DFT results

Q: What does PBEsol ΔSCF on r2SCAN+rVV10 geometries give for an O atom (in C6H13O3V; bonded to C and V) of the adsorbed product of the step O-VO(OiPr)2* + H → O-VO(OiPr)(OCMe2)* + H2 (earlier: VO(OiPr)3 binds at O-H and loses OiPr as iPrOH) on α-cristobalite SiO2(101) with 4.9 single silanols per nm² (coverage 0.61 per nm²) (remark: not checked against measurements; the product may have lower forms; less sure, as electrons probably drifted into a level that the hole pulls down)?
A: The core-level O 1s binding-energy shift (relative to O bonded to C and V in gaseous VO(OiPr)3) is 1.12 eV.

Q: What does HSE06 ΔSCF on r2SCAN+rVV10 geometries give for a surface O atom (bonded to 4 La; 0.7 Å below the adsorbate-free surface's top heavy atom) beside intact adsorbed aniline on clean hexagonal La2O3(0001) (coverage = 0.83/nm2) (remark: its lab check passed, but had no case like this; the substrate's O line converged slowly; a little less sure, as it converged slowly)?
A: The XPS chemical shift of O 1s from the substrate component is -0.16 eV.

Task: estimate the HSE06 ΔSCF on r2SCAN geometries result for an O atom (neighbours Ga at 1.83 Å (which has 4 O), Ga at 1.87 Å (4 O), Zn at 2.03 Å (4 O)) in amorphous oxide of Ga and Zn in the atomic ratio 1:2 (pristine structure from quench run 6) (remark: not checked against measurements; a learned potential made the glass).
Answer: O 1s BE shift vs. mean O BE of the defect-free film 0.61 eV

Task: estimate the r2SCAN ΔSCF on r2SCAN+rVV10 geometries result for an O atom (bonded to C and Hf, and to Ru of the surface; one of 2 alike) of intact adsorbed Hf(OtBu)4 on (2×2)-O/Ru(0001) (0.25 ML, hcp hollow) (coverage = 0.57/nm2) (remark: not checked against measurements; a bond of the surface opens).
Answer: core-level O 1s binding-energy shift (relative to O bonded to C and Hf in gaseous Hf(OtBu)4, after adding the adsorbate-free surface's work function) -0.72 eV, initial-state part of the O 1s shift (relative to O bonded to C and Hf in gaseous Hf(OtBu)4, after adding the adsorbate-free surface's work function) 1.58 eV and final-state (screening) part of the O 1s shift (relative to O bonded to C and Hf in gaseous Hf(OtBu)4, after adding the adsorbate-free surface's work function) -2.30 eV

Q: What does HSE06 ΔSCF on r2SCAN geometries give for Ag_Zn–In_Zn in zinc oxide (ZnO) (charge 0, atom: O with 2 Zn at 1.94 Å, 1 In at 2.03 Å and 1 Ag at 2.37 Å, 2.0 Å from the defect) (remark: such values missed their lab check)?
A: The O 1s core-level shift relative to the perfect crystal is -0.17 eV.

Q: What does r2SCAN ΔSCF on HSE06 geometries give for an O atom (bonded to 2 Si at 1.60 to 1.62 Å with an angle of 153°; 3.3 Å from the defect's centre; 3.0 Å into the amorphous SiO2 from the interface at the Ga face (0001) of GaN) at a Ga dangling bond (backed by three N) with added F (charge 0; at the interface at the Ga face (0001) of GaN) in a stack of SiO2 on the polar faces of GaN (remark: atoms' shifts narrowly missed their lab check; one small model of the interface)?
A: The O 1s binding energy shift relative to the average inside the defect-free amorphous SiO2 is -0.40 eV.

Q: What does HSE06 ΔSCF on r2SCAN geometries give for the O atom (of those within 4 Å) whose 1s level changes most at an O vacancy (charge +2) in amorphous oxide of In and Zn in the atomic ratio 1:1 (remark: not checked against measurements; a learned potential made the glass; without the cell's charged background, about 0.2 eV higher per unit of positive charge; some sites aren't minima in HSE06; some sites include a lasting rearrangement of the glass)?
A: The relative O 1s binding energy (O mean in the defect-free film set to zero), mean across the 6 sites with 1 In + 3 Zn coordination is 0.63 eV.

Q: What does HSE06 ΔSCF give for an O atom (bonded to 2 Si at 1.64 to 1.67 Å with an angle of 141°; 2.6 Å from the defect's centre; 0.4 Å into the Si from the interface) at a Si vacancy (charge -1; spin moment 1 μB; 2.9 Å into the Si from the interface) in a stack of SiO2-covered Si(110) (remark: atoms' shifts narrowly missed their lab check; one small model of the interface; the mean of any spin-split line; includes this model's interface dipole)?
A: The O 1s binding energy shift relative to the average inside the defect-free amorphous SiO2 is -1.37 eV.

Task: estimate the r2SCAN ΔSCF on r2SCAN+rVV10 geometries result for an O atom (bonded to C) of intact adsorbed CO on clean (110) surface of In0.5Ga0.5As (coverage = 0.69/nm2) (remark: not checked against measurements; the alloy is an ordered stand-in; less sure, as electrons probably drifted into a level that the hole pulls down).
Answer: ΔBE(O 1s) vs. O bonded to C in CO(g) -3.53 eV and final-state contribution to the O 1s core-level shift relative to O bonded to C in gas-phase CO -4.55 eV

Task: estimate the r2SCAN ΔSCF on HSE06 geometries result for an O atom (bonded to 4 Al at 1.94 to 2.17 Å; 2.7 Å from the defect's centre; 2.0 Å into the amorphous Al2O3 from the interface) at an O vacancy (charge +2; 1.9 Å into the amorphous Al2O3 from the interface) in a stack of a-Al2O3 on a-InGa3Zn2O8 (remark: atoms' shifts narrowly missed their lab check; one small model of the interface).
Answer: O 1s binding energy shift relative to the average inside the defect-free amorphous Al2O3 0.95 eV

Task: estimate the HSE06 ΔSCF on r2SCAN+rVV10 geometries result for an O atom (bonded to H and C, and to Hf of the surface; donating an H bond to F) of intact adsorbed MeOH on amorphous HfO2 with a surface fluorine density of 6.7 nm⁻² (coverage = 0.84/nm2) (remark: not checked against measurements; one small patch, and a learned potential made the glass; the surface is metastable, as it has a lower form; a bond of the surface opens).
Answer: O 1s core-level shift relative to O bonded to H and C in gas-phase methanol 0.46 eV

Q: What does PBEsol ΔSCF on HSE06 geometries give for an O atom (bonded to 3 Al at 1.78 to 1.92 Å; 2.7 Å from the defect's centre; 0.5 Å into the amorphous Al2O3 from the interface) at interstitial O (charge -2; 0.4 Å into the amorphous SiO2 from the interface) in a stack of a-Al2O3 on a-SiO2 (remark: atoms' shifts narrowly missed their lab check; one small model of the interface; includes a wider rearrangement of the stack; atoms move off their sites; a lower structure may be missing)?
A: The O 1s binding energy shift relative to the average inside the defect-free amorphous Al2O3 is -2.08 eV, the O 1s initial-state shift with respect to the average binding energy in the interior of the amorphous Al2O3 without the defect is -2.06 eV and the total minus initial-state O 1s BE shift, both measured from the mean line inside the amorphous Al2O3 with the defect absent is -0.02 eV.

Q: What does PBEsol ΔSCF on r2SCAN+rVV10 geometries give for an O atom (bonded to C; one of 4 alike) of intact adsorbed Mo(CO)6 on pristine Cu(100) (coverage = 0.99/nm2) (remark: not checked against measurements; at best metastable, as a reacted form is lower)?
A: The O 1s XPS chemical shift (work function of the adsorbate-free surface added) from O bound to C in gas-phase molybdenum hexacarbonyl is -2.37 eV.

Task: estimate the LAK ΔSCF on r2SCAN geometries result for an O atom (neighbours Ga at 1.85 Å (which has 5 O), Ga at 1.97 Å (4 O), In at 2.17 Å (5 O), In at 2.54 Å (6 O); 2.48 Å from the defect) at an O vacancy holding two H (charge 0; as two H on metals; the missing O was bonded to 2 In and 2 Ga; nearest metals Ga at 2.2 Å, Ga at 2.2 Å, In at 2.3 Å, In at 2.8 Å and In at 3.4 Å) in amorphous oxide of In and Ga in the atomic ratio 1:1 (remark: not checked against measurements; a learned potential made the glass).
Answer: O 1s BE shift vs. mean O BE of the defect-free film -0.53 eV

Task: estimate the r2SCAN ΔSCF on r2SCAN+rVV10 geometries result for an O atom (bonded to H and C; donating an H bond to O) of intact adsorbed HCOOH on clean β-Ga2O3(010) slab (coverage = 0.73/nm2) (remark: not checked against measurements; the surface is metastable, as it has a lower form; at best metastable, as a reacted form is lower; a bond of the surface opens).
Answer: O 1s BE shift (ref. O bound to H and C in HCOOH gas) -2.96 eV, initial-state contribution to the O 1s XPS shift relative to O bonded to H and C in the isolated HCOOH molecule -1.18 eV and final-state (core-hole screening) contribution to ΔEB(O 1s), ref. O bonded to H and C in gaseous HCOOH -1.78 eV

Task: estimate the r2SCAN ΔSCF result for an O atom (bonded to 1 Si at 1.70 Å, 2 Hf at 2.19 to 2.28 Å and 1 Zr at 2.33 Å; bonded to the added Si; 4.4 Å into the orthorhombic Hf0.5Zr0.5O2 from the electrode's outer plane that the polarization points towards) at Si on Zr's site (3.5 Å into the orthorhombic Hf0.5Zr0.5O2 from the electrode's outer plane that the polarization points towards) in a stack of orthorhombic Hf0.5Zr0.5O2 between W(001) electrodes with 6.0 more O per nm² (remark: atoms' shifts narrowly missed their lab check; one small model of the interface; the stack has a lower, rebuilt form; atoms move off their sites).
Answer: O 1s BE shift vs. the same atom without the defect 1.76 eV